DFT results

formula, case, theory, remark, result
PO adsorbate on Rh(100), -, RPBE//rev-vdW-DF2, the same calculation in rev-vdW-DF2 missed its lab check, formation energy w.r.t. H₂O(g) + PH₃(g) + H₂(g) -2.17 eV
missing O atom near the interface of a Si₂N₂O film on Si(001), "in a-Si₂N₂O 1.9 Å from interface 1, at a site bound to 2 Si, Fermi energy at the Si valence-band edge, against the isolated O₂ molecule", HSE06, one site in one model; not checked against measurements, formation energy for a defect charge of +2 6.64 eV; formation energy for a defect charge of +1 7.13 eV; formation energy for a defect charge of 0 5.07 eV
CH₃NC(CH)N on the Al/Cu-terminated (101) facet of the θ phase of CuAl₂, -, r²SCAN+rVV10//rev-vdW-DF2, the same calculation in rev-vdW-DF2 missed its lab check, formation energy w.r.t. CH₄(g) + NH₃(g) + H₂(g) 3.25 eV
interstitial hydrogen near the interfaces of a ZrO₂/SiO₂ bilayer dielectric on Si(001), "2.0 Å into the amorphous ZrO2 from interface 3, the second interface of SiO2 with ZrO2, bonded to 1 O at charge +1, bonded to 2 Zr at charge -1, Fermi level at the VBM of Si, against H2 molecules", HSE06, one site in one model; not checked against measurements, formation energy for a defect charge of +1 -0.13 eV
CCHCHCHCCHCHC adsorbate on Pt(111), -, RPBE//rev-vdW-DF2, the same calculation in rev-vdW-DF2 missed its lab check, formation energy with CH₄(g) and H₂(g) as reference states 11.35 eV
MoP adsorbed on the Mo/N-terminated (001) surface of β-Mo₂N, -, r²SCAN+rVV10//rev-vdW-DF2, the same calculation in rev-vdW-DF2 missed its lab check, "formation energy relative to Mo(s), PH₃(g) and H₂(g) -0.55 eV"
interstitial H near the interface of nitrided SiO2 on Si0.75Ge0.25(110) strained to Si, "5.1 Å into the amorphous SiO2 from interface 2, bonded to 1 O at charge +1, bonded to 1 Si at charge -1, Fermi level at the VBM of Si0.75Ge0.25, against H2 molecules", r2SCAN, one site in one model; not checked against measurements, formation energy for a defect charge of 0 2.26 eV
SiH3 adsorbed on Si-terminated NiSi2(111) precovered with 1.7 PF3 per nm², 1.15 nm² cell, rev-vdW-DF2, this method missed its lab check on clean surfaces; an adsorbed state may be short-lived, formation energy with SiH₄(g) and H₂(g) as reference states -0.72 eV; coverage-induced change in adsorption energy from the clean surface (positive if weaker) -0.08 eV
Hf(cyclo[CCHCHCHCH])CpCl2 adsorbed on Hf/N-terminated HfN(100), -, RPBE//rev-vdW-DF2, the same calculation in rev-vdW-DF2 missed its lab check, "E_f (vs. Hf(s), CH₄(g), HCl(g), H₂(g)) 7.68 eV"
SiH2CH3 adsorbed on Si-terminated NbSi2(10-12) precovered with 3.9 N(CH3)2 per nm², 1.53 nm² cell, rev-vdW-DF2, this method missed its lab check on clean surfaces; the surface itself rearranges, formation energy w.r.t. CH₄(g) + SiH₄(g) + H₂(g) -0.36 eV; coverage-induced change in adsorption energy from the clean surface (positive if weaker) 0.49 eV
self-trapped holes (a peroxide at charge +2) in amorphous Ga-Zn oxide (Ga:Zn = 1:5), "spread over atoms within a few Å of an O site at the VBM, d(O–Zn) originally 1.90, 1.98, 1.98, 2.01 Å, E_F at the CBM, perfect film as reference", HISS, "a learned potential made the glass; not checked against measurements, and a related check on crystals missed; one site in one model", energy of formation for charge state +2 4.45 eV
OOH on Mo(110) with 2.9 preadsorbed (CH₃)₃CN per nm², 1.75 nm² of surface per periodic cell, optB88-vdW//rev-vdW-DF2, "the same calculation in rev-vdW-DF2 missed its lab check on clean surfaces; an adsorbed state may be short-lived; only a state on top of the layer, and a chemisorbed one may have been missed", formation energy with H₂O(g) and H₂(g) as reference states 4.41 eV
O_i near the a-Al₂O₃/a-In₃GaZn₂O₈ interface, "5.6 Å from interface 1 on the a-Al₂O₃ side, q = 0: 1 Al + 1 O neighbours, q = -2: 3 Al neighbours, E_F = E_VBM(a-In₃GaZn₂O₈), O₂ molecule as reference", HISS, one site in one model; the defect moves or rebonds away from this site; its depth differs with its charge; not checked against measurements, formation energy for a defect charge of -1 3.71 eV
cyclo[C(CH₃)CH(Si)CHCHCH] on the Sc/Si-terminated ScSi(010) surface (c < a < b setting), -, rev-vdW-DF2, "this method missed its lab check; some starts fell apart, so it may be short-lived", formation energy w.r.t. CH₄(g) + SiH₄(g) + H₂(g) 5.15 eV
Me-amd adsorbed on Ru(10-15) precovered with 23.6 B per nm², "1.35 nm² cell, Me-amd: N,N'-dimethylacetamidinate", RPBE//rev-vdW-DF2, "the same calculation in rev-vdW-DF2 missed its lab check on clean surfaces; the surface itself rearranges; the layer rearranges into a higher form than its reference, and a lower one may exist; the search may have missed a lower arrangement of the layer", formation energy w.r.t. CH₄(g) + NH₃(g) + H₂(g) 2.99 eV; coverage-induced change in adsorption energy from the clean surface (positive if weaker) -1.04 eV
N(CH₃)₂/RuAl(110) with mixed Al/Ru termination, -, RPBE//rev-vdW-DF2, the same calculation in rev-vdW-DF2 missed its lab check, formation energy w.r.t. CH₄(g) + NH₃(g) + H₂(g) 2.53 eV
"SiF₃ adsorbed on Si-terminated RhSi(011) (MnP type, axes b < a < c) carrying 15.2 preadsorbed Si per nm²", 1.58 nm² of surface per periodic cell, r²SCAN+rVV10//rev-vdW-DF2, the same calculation in rev-vdW-DF2 missed its lab check on clean surfaces, formation energy w.r.t. HF(g) + SiH₄(g) + H₂(g) -4.83 eV; coverage-induced change in adsorption energy from the clean surface (positive if weaker) 0.36 eV
CH₂CHCHC adsorbate on Ir(100), -, r²SCAN+rVV10//rev-vdW-DF2, the same calculation in rev-vdW-DF2 missed its lab check, formation energy with CH₄(g) and H₂(g) as reference states 3.19 eV
In_Si defect near the interface between amorphous SiO₂ and the amorphous InGaZnO₄ beneath it, "0.9 Å into the amorphous SiO2 from interface 2, at a site bonded to 4 O, Fermi level at the VBM of amorphous InGaZnO4, against tetragonal In and Si", HISS, one site in one model; includes a wider rearrangement of the stack; not converged with the cell's size; a hybrid's energy for a metal is a doubtful reference; not checked against measurements, formation energy for a defect charge of +1 5.69 eV
La_Si defect near the polar-face SiO₂/4H-SiC interface, "0.9 Å into the 4H-SiC from interface 2, the C face, (000-1), of 4H-SiC against SiO2, at a site bonded to 4 C, Fermi level at the VBM of 4H-SiC, against double hcp La and Si", HSE06, one site in one model; includes a wider rearrangement of the stack; a hybrid's energy for a metal is a doubtful reference; not checked against measurements, formation energy for a defect charge of +1 3.99 eV; formation energy for a defect charge of 0 4.79 eV; formation energy for a defect charge of -1 6.64 eV
CH₃NHCH₂/CoSi₂(110) with mixed Co/Si termination, -, RPBE//rev-vdW-DF2, the same calculation in rev-vdW-DF2 missed its lab check, formation energy w.r.t. CH₄(g) + NH₃(g) + H₂(g) 2.01 eV
adsorbate cyclo[CCCHCHCHCH] on a Ti₅Si₃(0001) slab with Si and Ti both in the terminating layer, -, rev-vdW-DF2, this method missed its lab check; the program warned about an electronic state, formation energy with CH₄(g) and H₂(g) as reference states 4.84 eV
missing O atom near the interface of a HfSiO₄ film on Si(001), "4.4 Å into the amorphous HfSiO4 from interface 2, the lower (001) face of Si against HfSiO4, at a site bonded to 1 Hf + 2 Si, Fermi level at the VBM of Si, against O2 molecules", HSE06, one site in one model; includes a wider rearrangement of the stack; not converged with the cell's size; not checked against measurements, formation energy for a defect charge of 0 5.05 eV
N_O in amorphous Ga-Zn oxide (Ga:Zn = 2:1), "averaged over sites, E_F = CBM, ½N₂ and ½O₂ references", DD-PBE0, "a learned potential made the glass; not checked against measurements, and a related check on crystals missed", energy of formation for charge state +1 6.73 eV; energy of formation for charge state -1 2.70 eV